Simulation summary

| Compound | Symmetry | Case | Theory | Remark | Result | experimental value |
|---|---|---|---|---|---|---|
| Hg₅TeSe₄ | #156 | - | DFT (PBEsol) | - | volume 30.0 Å³/atom | - |
| ZnTi₃N | #63 | sulfur interstitial (Sᵢ) | r2SCAN meta-GGA | with one N atom pushed out of its site | volume that one added S atom takes up 18.9 Å³ | - |
| Mg3V2O8 | Cmce | Rh on V's site | the study of a defect (r2SCAN, along one configuration coordinate) | - | width of the defect's emission band at half its height, at 300 K 0.61 eV; defect's Huang-Rhys factor 9.7 | - |
| Ru2B3 | P63/mmc | (10-10) surface | the study of adsorption in HSE06+D4 (starting from r2SCAN's structures) | - | adsorption energy of H by HSE06+D4 -0.68 eV; adsorption energy of CO by HSE06+D4 -2.61 eV; adsorption energy of H less that of CO by HSE06+D4 1.93 eV | - |
| BiKGeS₄ | #14 | - | r2SCAN meta-GGA | - | density 3.91 g/cm³; energy above competing phases -12 meV/atom; cohesive energy 3.42 eV/atom | BiKGeS4 (monoclinic): density 4.045 g/cm³ (calculated from X-ray cell) |
| InMg₂AgSe₄ | #8 | silver self-interstitial (Agᵢ) | the study of a defect (r2SCAN+rVV10, against HSE06's band edges) | - | defect's formation energy in mid-gap, under the growth that favours it 0.64 eV; interstitial's formation energy in mid-gap, from its element 0.64 eV | - |
| Ga₂LiNaSi₄O₁₂ | #5 | - | r2SCAN+rVV10 | - | net moment 0.00 μB/atom | - |
| ZnPt₅Fe₄ | #12 | - | r2SCAN meta-GGA | - | bulk modulus 207 GPa | - |
| Al₂Ge₂O₇ | #14 | - | r2SCAN+rVV10 | - | energy of formation -2.47 eV/atom | - |
| NiLa₂Si₂ | #12 | no spin | r2SCAN meta-GGA | - | volume 22.4 Å³/atom | - |
| Pd₁₀Sr₂H(110) surface | #35 | slab: large | RPBE | - | adsorption energy of CO by RPBE -1.67 eV; adsorption energy of HCOO by RPBE -2.24 eV; adsorption energy of CO less that of HCOO by RPBE 0.57 eV | - |
| ThW2Si2C | P4/mmm | - | r2SCAN+rVV10 | - | energy of formation -0.46 eV/atom | - |
| Zn₂BaO₃ | #36 | - | derived from a search for surface states (r2SCAN) | may differ on a face or cut of like energy | share of the crystal's semilocal gap that the face keeps 99 % | - |
| Na₂Sb₄O₁₁ | #167 | - | r2SCAN meta-GGA | - | shear modulus 75 GPa; Young's modulus 195 GPa | - |
| NaV4O8 | Cm | - | r2SCAN meta-GGA | - | net moment 0.38 μB/atom | - |
| Al2BiP | I-42d | neutral Al vacancy | r2SCAN meta-GGA | - | change of the net moment by a vacancy 0.00 μB | - |
| cubic antiperovskite BiSr₃N(110) surface | - | - | r2SCAN meta-GGA | - | surface energy 0.74 J/m2 | - |
| scheelite-type ReKO₄ | - | - | r2SCAN+rVV10 | - | shear modulus 16 GPa; Young's modulus 40 GPa | - |
| ZnSnF6 | R-3 | - | HSE06 hybrid DFT | - | computed least direct gap 6.36 eV | - |
| SnAg₄Te₅ | #87 | - | r2SCAN+rVV10 | - | bulk modulus 65 GPa | - |
| FeIrO4 | I41md | - | r2SCAN meta-GGA | - | elongation of the equilibrium shape 1.147; flatness of the equilibrium shape 1; share of the equilibrium shape on its main form of face 38 %; mean surface energy of the equilibrium shape 1.37 J/m²; formation energy of a 5 nm particle -1.066 eV per atom; sphericity of the equilibrium shape 0.94 | - |
| Al₅Ca | #191 | - | r2SCAN, from the Fermi surface | - | mean plasma frequency 6.59 eV | - |
| V3Si2O8 | P21/c | neutral Si vacancy, Si-rich | r2SCAN meta-GGA | - | defect formation energy 3.14 eV | - |
| Bi11Sc12O44(PO4) | C2 | - | HSEsol | - | energy of formation -2.11 eV/atom | - |
| AlInMgTe₄ | #82 | - | the study of doping limits (r2SCAN+rVV10, against HSE06's band edges) | - | n-type doping limit below the conduction-band bottom 0.48 eV; p-type doping limit above the valence-band top 0.80 eV; higher doping limit 0.80 eV | - |
| ZrGeO₄ | #88 | - | DD-r2SCANH with spin-orbit coupling | - | excess of the least direct gap over the band gap by DD-r2SCANH 0.16 eV | - |
| BaYAgSe3 | Cmcm | - | HSE06 hybrid DFT | - | computed least direct gap 2.38 eV | - |
| CaY2O2 | I4/mmm | (001) surface | r2SCAN+rVV10 | - | surface energy 0.77 J/m2 | - |
| IrAlO₄ | #65 | - | r2SCAN meta-GGA | - | elongation of the equilibrium shape 1.01; flatness of the equilibrium shape 1.88; share of the equilibrium shape on its main form of face 41 %; mean surface energy of the equilibrium shape 1.453 J/m²; formation energy of a 5 nm particle -1.711 eV per atom | - |
| ZrZnB₄C₁₆N₁₆ | #164 | - | HSE06 hybrid DFT | - | computed band gap 0.00 eV | - |
| Mg₂Sc₂Y(101) surface | #139 | - | r2SCAN meta-GGA | - | work function 3.27 eV | - |
| MnAlCl6 | C2 | (20-1) surface | r2SCAN+rVV10 | - | surface energy 0.25 J/m2 | - |